Simulation summary

Calculations on orthorhombic Al2Hf3Ir2NiZn (space group Amm2) with DFT-r2SCAN yield an average volume per atom of 16.3 Å^3/atom.
With DFT-r2SCAN, we obtain for monoclinic Ca2Mg3Au2Ga intermetallic (space group Cm) an average volume per atom of 22.7 Å^3/atom.
With r2SCAN+rVV10, we obtain for trigonal S2SeSn3 (space group P-3m1) an average volume per atom of 25.0 Å^3/atom.
With r2SCAN+rVV10, we obtain for triclinic potassium silver neptunium chloride (KAg2NpCl8) (space group P-1) an average volume per atom of 27.1 Å^3/atom.